With r2SCAN, we obtain for Ga8Si [I4/mmm] a mean atomic volume of 18 Å3/atom.
With r2SCAN+DMFT at 600 K with a fixed double counting, we obtain for CoBi3 [P21/c] a magnetic-ion contribution to the states at the poorer edge of the DMFT gap (0 if there is no gap or a wide band sets it) of 0.00 %.
With HSE06, we obtain for CoIn2AlO6 [Amm2] a theoretical E_gap of 2.4 eV.
Calculations on CdGeBi2 [I-42d] with the relaxation of a second structure type (r2SCAN) yield a DFT bandgap difference (α-NaFeO2 type minus original structure) of 0.00 eV and a volumetric change ΔV/V on adopting the α-NaFeO2 structure type of -20.3 %.
Calculations on Ge3MoO6 [Ia-3] with r2SCAN+U yield a density of 5.28 g/cm3 and a decomposition energy ΔEd (compound minus competing phases) of 155 meV atom⁻¹.
With r2SCAN, we obtain for Mn2Co4Ga [R-3m] a magnetization M of 1.6 μB per atom.
Calculations on Nd2TiVO6 [C2/c] with r2SCAN yield a density of 6.73 g/cm3 and a decomposition energy ΔEd (compound minus competing phases) of 31 meV atom⁻¹.
With AFQMC on cohesion (against r2SCAN), we obtain for α-caesium bifluoride an auxiliary-field quantum Monte Carlo correction to the cohesive energy of 0.01 eV atom⁻¹.
With r2SCAN, we obtain for the (100) surface of Mn3Si [Pm-3m] a surface energy of 1.9 J m-2.
Calculations on Mn2FeF6 [P42/mnm] with r2SCAN yield an elastic shear modulus of 30 GPa and a Young's modulus (Y) of 82 GPa.
Calculations on LiMgSc5V2N8 [P3m1] with r2SCAN yield a theoretical E_gap of 0.0 eV.
With r2SCAN+U, we obtain for La3TiO6 [Cmc21] (remark: not an altermagnet) a current spin polarization along the optimal direction of 0.00 %, a maximum altermagnetic splitting ΔE_max of 0.00 eV and a mean altermagnetic spin-splitting energy ⟨ΔE⟩ of 0.000 eV.
With derived from VASP (r2SCAN) and from the RPA on formation and cohesion (on r2SCAN's orbitals), we obtain for B1 scandium mononitride a shift in formation energy E_f on going from DFT to RPA of 0.08 eV atom⁻¹.
With r2SCAN+rVV10, we obtain for Sr2BC5 [C2] an elastic shear modulus of 34 GPa and a Young's modulus (Y) of 89 GPa.
With r2SCAN+rVV10, we obtain for Hg2PoS [F-43m] a mean atomic volume of 32 Å3/atom.
With r2SCAN, we obtain for Mn2TiSe4 [Cmmm] a bulk modulus K of 52 GPa.
Calculations on Hg3Cd4Te6I2(110) [Cm] with r2SCAN (remark: may be polar) yield a surface energy of 0.2 J m-2.
Calculations on NiAs-type titanium arsenide [P63/mmc] with r2SCAN+rVV10 yield a mean atomic volume of 17 Å3/atom.
Calculations on Ag5Au3Si2 [Imma] with r2SCAN yield a heat of formation of 0.0 eV atom⁻¹.
With r2SCAN+rVV10, we obtain for Y2Mn2Te5 [Cm] a heat of formation of -1.2 eV atom⁻¹.
Calculations on ZnCo4S5 [I-4m2] with r2SCAN yield a bulk modulus K of 72 GPa.
With r2SCAN+rVV10, we obtain for Cu5BO3Se [P1] a density of 5.74 g/cm3, a decomposition energy ΔEd (compound minus competing phases) of 89 meV atom⁻¹ and an atomization energy per atom of 4.68 eV atom⁻¹.
With r2SCAN+rVV10, we obtain for Pd3Hg5Te [I-4m2] a theoretical E_gap of 0.0 eV.
With r2SCAN, we obtain for CsMnTe2 [I-4m2] a bulk modulus K of 22 GPa.